Relaxed structures from a DFT study of an adatom of Pt on free-standing monolayer 1T-HfSe2

They can include metastable forms and reference structures, such as a clean host or a free molecule. Learned potentials proposed many of the starting structures, and made any amorphous part.

A slab (Hf36PtSe72, charge -1, net moment 1 μB), relaxed in rev-vdW-DF2:
109
Lattice="22.4991 0 0 -11.2495 19.4848 0 0 0 19" pbc="T T F"
Se 9.375 1.056 7.724
Se 3.722 4.315 7.738
Se 7.489 4.314 7.684
Se 11.261 4.314 7.684
Se 15.028 4.315 7.738
Se 5.605 7.577 7.684
Se 9.375 7.578 7.654
Se 13.145 7.577 7.684
Se 3.726 10.84 7.723
Se 7.492 10.844 7.684
Se 11.259 10.844 7.684
Se 15.024 10.84 7.723
Se 9.375 14.106 7.738
Se 5.592 1.055 7.76
Se 13.158 1.055 7.76
Se -1.874 7.552 7.82
Se 1.834 7.563 7.76
Se 16.916 7.563 7.76
Se -3.738 10.822 7.761
Se -0.011 10.823 7.761
Se -5.621 14.084 7.761
Se -1.875 14.073 7.757
Se 1.873 14.085 7.761
Se 5.618 14.116 7.76
Se 13.133 14.116 7.76
Se -7.522 17.334 7.82
Se -3.758 17.313 7.761
Se 0.009 17.313 7.761
Se 3.773 17.334 7.82
Se 1.811 1.047 7.893
Se 16.939 1.047 7.893
Se 20.624 1.083 7.934
Se -0.064 4.293 7.893
Se 18.814 4.293 7.893
Se 7.501 17.395 7.893
Se 11.25 17.395 7.893
Hf 7.499 6.495 9.233
Hf 11.252 6.495 9.233
Hf 9.375 9.745 9.233
Hf 7.498 0.008 9.321
Hf 11.253 0.008 9.321
Hf 5.626 3.248 9.298
Hf 13.125 3.249 9.298
Hf 9.376 3.252 9.254
Hf 3.75 6.496 9.298
Hf 15.001 6.495 9.297
Hf 1.88 9.738 9.32
Hf 5.628 9.741 9.253
Hf 13.123 9.741 9.253
Hf 16.87 9.737 9.321
Hf -3.751 12.99 9.333
Hf 0.003 12.989 9.332
Hf 3.757 12.99 9.32
Hf 7.499 12.99 9.298
Hf 11.251 12.989 9.298
Hf 14.993 12.99 9.32
Hf -1.875 16.241 9.333
Hf 3.749 0.011 9.409
Hf 15.002 0.01 9.409
Hf 1.886 3.255 9.354
Hf 16.866 3.253 9.355
Hf 0.008 6.49 9.409
Hf 18.743 6.489 9.41
Hf -1.875 9.736 9.351
Hf -5.631 16.242 9.351
Hf 1.881 16.242 9.351
Hf 5.634 16.236 9.409
Hf 9.375 16.224 9.353
Hf 13.116 16.235 9.408
Hf 18.763 0.008 9.587
Hf 22.487 0.008 9.587
Hf 20.625 3.233 9.586
Se 9.375 5.424 10.814
Se 7.509 8.656 10.813
Se 11.241 8.656 10.813
Se 3.815 2.194 10.931
Se 7.522 2.185 10.864
Se 11.228 2.185 10.864
Se 14.936 2.194 10.932
Se 5.652 5.429 10.853
Se 13.098 5.429 10.853
Se 1.932 5.455 10.931
Se 16.819 5.455 10.932
Se -3.762 8.692 10.934
Se 0.014 8.692 10.933
Se 3.778 8.67 10.864
Se 14.972 8.67 10.864
Se -5.63 11.905 10.899
Se -1.874 11.917 10.911
Se 1.881 11.905 10.899
Se 5.631 11.88 10.864
Se 9.375 11.877 10.852
Se 13.119 11.88 10.864
Se -7.479 15.129 10.933
Se 3.73 15.129 10.933
Se 7.493 15.086 10.931
Se 11.258 15.086 10.931
Se -3.742 15.152 10.911
Se -0.007 15.152 10.911
Se -5.591 18.399 10.934
Se -1.875 18.41 10.899
Se 1.842 18.399 10.934
Se -1.874 5.473 11.046
Se -9.323 18.373 11.046
Se 5.574 18.373 11.046
Se 0.264 2.317 11.192
Se 18.487 2.318 11.193
Se 9.375 18.1 11.191
Pt 20.624 1.084 11.346

A slab (Hf36PtSe72, charge -2), relaxed in rev-vdW-DF2:
109
Lattice="22.4991 0 0 -11.2495 19.4848 0 0 0 19" pbc="T T F"
Se 7.49 4.311 7.715
Se 11.261 4.311 7.715
Se 5.604 7.577 7.715
Se 9.376 7.577 7.678
Se 13.147 7.577 7.715
Se 7.49 10.843 7.715
Se 11.261 10.844 7.716
Se 5.591 1.053 7.79
Se 9.375 1.054 7.757
Se 13.16 1.052 7.79
Se 3.716 4.309 7.776
Se 15.035 4.309 7.775
Se 1.833 7.561 7.79
Se 16.918 7.561 7.79
Se -3.739 10.82 7.795
Se -0.009 10.82 7.795
Se 3.726 10.838 7.757
Se 15.025 10.839 7.758
Se -5.623 14.082 7.796
Se -1.874 14.072 7.79
Se 1.875 14.083 7.795
Se 5.618 14.117 7.79
Se 9.376 14.113 7.777
Se 13.133 14.117 7.791
Se -3.758 17.313 7.796
Se 0.01 17.313 7.795
Se 1.812 1.053 7.937
Se 16.94 1.053 7.936
Se -0.056 4.288 7.937
Se 18.808 4.289 7.936
Se -1.874 7.547 7.856
Se -7.524 17.334 7.856
Se 3.777 17.334 7.856
Se 7.508 17.389 7.936
Se 11.244 17.39 7.937
Se 20.624 1.082 7.961
Hf 5.614 3.25 9.328
Hf 13.136 3.249 9.327
Hf 9.375 3.251 9.283
Hf 3.748 6.484 9.328
Hf 7.497 6.492 9.259
Hf 11.256 6.492 9.259
Hf 15.005 6.481 9.327
Hf 5.629 9.74 9.283
Hf 9.376 9.748 9.259
Hf 13.123 9.74 9.284
Hf 7.508 12.998 9.327
Hf 11.243 12.999 9.329
Hf 3.74 0.012 9.447
Hf 7.492 0.014 9.358
Hf 11.258 0.014 9.357
Hf 15.012 0.009 9.447
Hf 1.872 3.245 9.427
Hf 16.879 3.242 9.426
Hf 0.006 6.48 9.447
Hf 18.747 6.476 9.447
Hf -1.875 9.73 9.384
Hf 1.885 9.728 9.357
Hf 16.867 9.726 9.358
Hf -3.755 12.986 9.365
Hf 0.006 12.985 9.364
Hf 3.767 12.99 9.357
Hf 14.984 12.989 9.358
Hf -5.635 16.242 9.385
Hf -1.876 16.243 9.365
Hf 1.883 16.242 9.385
Hf 5.64 16.242 9.447
Hf 9.374 16.242 9.427
Hf 13.109 16.241 9.446
Hf 18.769 0.01 9.632
Hf 22.484 0.009 9.633
Hf 20.626 3.226 9.632
Se 9.376 5.425 10.841
Se 7.512 8.653 10.841
Se 11.24 8.653 10.841
Se 7.524 2.186 10.897
Se 11.228 2.186 10.897
Se 5.654 5.428 10.889
Se 13.097 5.428 10.888
Se 3.781 8.669 10.897
Se 14.971 8.668 10.897
Se -5.629 11.903 10.933
Se -1.873 11.916 10.942
Se 1.882 11.903 10.932
Se 5.633 11.877 10.897
Se 9.375 11.874 10.889
Se 13.118 11.876 10.898
Se -3.74 15.15 10.943
Se -0.007 15.15 10.942
Se -1.874 18.408 10.932
Se 3.827 2.185 10.977
Se 14.925 2.185 10.975
Se 1.932 5.468 10.976
Se 16.82 5.467 10.976
Se -3.761 8.693 10.967
Se 0.013 8.693 10.967
Se -7.476 15.127 10.968
Se 3.728 15.127 10.967
Se 7.481 15.078 10.976
Se 11.271 15.079 10.976
Se -5.589 18.396 10.968
Se 1.841 18.396 10.967
Se -1.874 5.476 11.096
Se -9.318 18.37 11.096
Se 5.569 18.369 11.096
Pt 20.624 1.08 11.322
Se 0.288 2.331 11.267
Se 18.463 2.328 11.265
Se 9.374 18.07 11.267
